Computed values

Compound	Space group	Case	Theory	Remark	Average transverse strain [%]
SnSi2Ge3	P3m1, no. 156	ε_[0001] = -0.5%, uniaxial	LDA	-	0.095
CuNbO3	R-3c	-2.4% uniaxial strain along [1-100]	LDA	-	1.044
MnS (manganous sulfide)	P63/mmc, no. 194	ε_[0001] = -2.4%, uniaxial	PBE	-	0.534
BaPbTiSnO6	P42/mmc, no. 131	ε_[001] = -2.4%, uniaxial	PBE	-	0.689
MoSiC2	P63mc, no. 186	ε_[0001] = +2%, uniaxial	PBEsol	-	-0.486
HfVSSe3	P3m1	+1% uniaxial strain along [1-100]	PBE+D3(BJ)	-	-0.219
Tl2CdGeTe4	I-42m, no. 121	ε_[001] = -1%, uniaxial	PBEsol	-	0.320
Pt3Ni3Sn2	P-4m2, no. 115	ε_[110] = -1.6%, uniaxial	PBEsol	-	0.498
L10 PtMn	-	ε_[001] = +1%, uniaxial	PBEsol	doubtful: the run may have ended in a false, metastable or unconverged electronic or spin state	-0.376
BaPbOS	R3m, no. 160	ε_[0001] = -1%, uniaxial	PBE	-	0.273
In3Al2BN6	P31m, no. 157	ε_[0001] = -0.5%, uniaxial	PBE	-	0.133
WGe2 (tungsten digermanide)	I4/mmm, no. 139	ε_[001] = +0.75%, uniaxial	PBEsol	-	-0.150
HfZr3WC5	R3m, no. 160	ε_[11-20] = +3%, uniaxial	PBEsol	-	-0.650
FePtNi2	R-3m, no. 166	ε_[0001] = +1%, uniaxial	PBEsol	-	-0.256
LiTaF3	P63/mmc, no. 194	ε_[1-100] = -2.4%, uniaxial	PBEsol	-	1.058
CuInO2	R3m	-0.75% uniaxial strain along [11-20]	PBE	-	0.353
Ba3Sn2	P43212	+1% uniaxial strain along [001]	r²SCAN	-	-0.271
Mg2SSe	P-4m2	-0.8% uniaxial strain along [001]	PBEsol	-	0.336
GeSi5C6	P3m1, no. 156	ε_[11-20] = -3%, uniaxial	PBEsol	-	0.451
SmLa	R-3m, no. 166	ε_[1-100] = +0.75%, uniaxial	PBE	-	-0.111
ordered MoS1.5Te0.5	P3m1, no. 156	ε_[0001] = +1.5%, uniaxial	PBE+D3(BJ)	-	-0.064
K3NaCr2O8	P-3m1	-3% uniaxial strain along [0001]	PBE	-	0.602
h-BN	P63/mmc	+1.6% uniaxial strain along [1-100]	rev-vdW-DF2	-	-0.112
AlB2-type ThAl2	-	ε_[0001] = +1.2%, uniaxial	r²SCAN	-	-0.304
PbSiGe2	P3m1	-1.6% uniaxial strain along [1-100]	PBEsol	-	0.413
Rh5B4	P63/mmc, no. 194	ε_[11-20] = -2%, uniaxial	PBEsol	-	0.861
wurtzite AlN	P63mc	-1.6% uniaxial strain along [0001]	PBE	-	0.339
CuAu-ordered GaAs0.5Sb0.5	P-4m2, no. 115	ε_[001] = +3%, uniaxial	PBE	doubtful	-0.795
In2GaSbAs2	P3m1, no. 156	ε_[0001] = -1.6%, uniaxial	PBEsol	-	0.422
LaScO3 (lanthanum scandium oxide)	P63/mmc, no. 194	ε_[0001] = +1%, uniaxial	PBEsol	-	-0.314
rhombohedral Th2Co17	-	ε_[11-20] = -3%, uniaxial	PBEsol	-	1.046
W2ReO9	Cmmm	+1.5% uniaxial strain along [100]	PBE	-	-0.512